First-principles data

Ge4Se3S (#2), Mn_Ge defect, an ordered alloy, on the 2i site with 1 S + 2 Se neighbours at a mean 2.53 Å, with the pure elements as reservoirs by r2SCAN+rVV10 with HSE06 band edges (remark: not checked against measurements) -> formation energy (EF = Eg/2) -0.92 eV, defect charge state q (EF at midgap) 0.00 e
ZrSiO4 (#141), P_i defect, with the pure elements as reservoirs by hybrid DFT (HSE06) (remark: a lower state may be missing; not checked against measurements) -> formation energy (EF = Eg/2) 5.05 eV, defect charge state q (EF at midgap) 3 e, formation energy at the VBM for charge state +3 -4.64 eV, formation energy at the VBM for charge state +1 3.27 eV, formation energy at the VBM for charge state -1 11.26 eV, formation energy at the VBM for charge state -3 21.61 eV
rhombohedral Bi2Te3, Sb_Te defect, on the 6c site with 3 Bi + 2 Te neighbours at a mean 3.36 Å, with the pure elements as reservoirs by hybrid DFT (HSE06) (remark: not checked against measurements) -> formation energy (EF = Eg/2) 0.72 eV, defect charge state q (EF at midgap) -1 e, formation energy at the VBM for charge state +1 0.93 eV, formation energy at the VBM for charge state -1 1.15 eV
orthorhombic Sb2Se3 (#62), Be_Sb defect, on the 4c site with 6 Se neighbours at a mean 2.95 Å, with the pure elements as reservoirs by r2SCAN+rVV10 with HSE06 band edges (remark: not checked against measurements) -> formation energy (EF = Eg/2) -0.23 eV, defect charge state q (EF at midgap) -1 e
Ge4SeS3 (P-1), Br on S's site, an ordered alloy, on the 2i site with 3 Ge neighbours at a mean 2.44 Å, with the pure elements as reservoirs by r2SCAN+rVV10 with HSE06 band edges (remark: not checked against measurements) -> formation energy (EF = Eg/2) 0.59 eV, defect charge state q (EF at midgap) 1 e
Zn4SeS3 (#215), Hf_Zn defect, an ordered alloy, with the pure elements as reservoirs by r2SCAN with HSE06 band edges (remark: not checked against measurements) -> formation energy (EF = Eg/2) -0.05 eV, defect charge state q (EF at midgap) 2 e
rhombohedral BaTiO3, Pt_i defect, with the pure elements as reservoirs by rev-vdW-DF2 with HSE06 band edges (remark: a lower state may be missing; not checked against measurements) -> formation energy (EF = Eg/2) 4.26 eV, defect charge state q (EF at midgap) 2 e
rhombohedral Bi2Se3 (#166), B_i defect, with the pure elements as reservoirs by rev-vdW-DF2 with HSE06 band edges (remark: a lower state may be missing; not checked against measurements) -> formation energy (EF = Eg/2) 0.98 eV, defect charge state q (EF at midgap) 3 e
Aurivillius-phase SrBi2Ta2O9 (#36), Gd_Ta defect, with the pure elements as reservoirs by hybrid DFT (HSE06) (remark: a hybrid suits this metal reservoir poorly; the guest's 4f shell is frozen; not checked against measurements) -> formation energy (EF = Eg/2) 2.57 eV, defect charge state q (EF at midgap) -2 e, formation energy at the VBM for charge state 0 3.87 eV, formation energy at the VBM for charge state -2 6.33 eV
hexagonal GeO2, Ag_i defect, with the pure elements as reservoirs by hybrid DFT (HSE06) (remark: a lower state may be missing; not checked against measurements) -> formation energy (EF = Eg/2) 1.05 eV, defect charge state q (EF at midgap) 1 e, formation energy at the VBM for charge state +2 -2.64 eV, formation energy at the VBM for charge state +1 -1.74 eV, formation energy at the VBM for charge state 0 3.72 eV
Ga3AlP4 (#215), Ce_Al defect, an ordered alloy, with the pure elements as reservoirs by r2SCAN with HSE06 band edges (remark: not checked against measurements) -> formation energy (EF = Eg/2) 1.10 eV, defect charge state q (EF at midgap) 0.00 e
ferroelectric LiNbO3 (R3c), Ca on Nb's site, with the pure elements as reservoirs by r2SCAN with HSE06 band edges (remark: not checked against measurements) -> formation energy (EF = Eg/2) 4.35 eV, defect charge state q (EF at midgap) -3 e